Simulation summary

At the DFT-PBEsol level, Li2HfMoO6 (R3) ((0001) biaxial strain, ε = +1.6%) shows an E(ε) − E(0) of 4.918 meV atom⁻¹ and a ⟨σ∥⟩ (tension positive) of 4.618 GPa.
At the DFT-PBE level, CoPd3 (Pm-3m) (with the lattice vectors of Pd3Ir) (remark: doubtful) shows a density of states within about 0.2 eV of the Fermi energy of 1.649 states/eV per atom and a mean Fermi speed of 2.128 10⁵ m/s.
According to EAM (force field), Fe6CoPt (P4/mmm) (-3% uniaxial deformation along [110], cell otherwise fixed) has an E(ε) − E(0) of 9.119 meV atom⁻¹ and a uniaxial stress σ (positive in tension) of -8.535 GPa.
At the HSEsol level, Li4Br3Cl (Pm-3m) shows a computed direct band gap of 6.297 eV.
According to DFT-PBEsol, LaPtSb (F-43m) has a bulk modulus of 97 GPa.
According to WC, K2Sn2O3 (I213) ((111) biaxial strain, ε = +0.8%) (remark: doubtful) has a CBM effective mass of 0.62 m₀.
At the DFT-PBEsol level, L12 yttrium trialuminide shows a theoretical density of 3.748 g/cm³, an average nearest-neighbor distance ⟨dNN⟩ of 2.985 Å, an a-axis length of 4.222 Å and a mean distance d_avg of the 12 nearest atoms from the Al site of 2.985 Å. In the lab, YAl3 (hexagonal, high-temperature) shows a density of 3.6 g/cm³.
At the DFT-r2SCAN level, SrSn2Si2 (P-3m1) (+2.25% strain applied along the [0001] axis) shows a computed Eg of 0.0 eV.
According to DFT (LDA), NbCl2I2 (Immm) has a computed Eg of 0.8 eV.
According to CHGNet 0.3.0 (machine-learned potential), SnSi3Ge4 (Amm2) ((001) biaxial strain, ε = -1%) has a softest optical mode frequency at q = 0 (negative if unstable) of 27.25 cm^-1.
According to DFT-PBE, GeZrSi2O8 (I-4) (remark: doubtful) has a reciprocal of the direction-averaged inverse hole effective mass of 1.364 m₀.
At the DFT-PBEsol level, HfTiSe4 (P21/c) (at 6 GPa) shows an atomic volume of 21 Å^3/atom.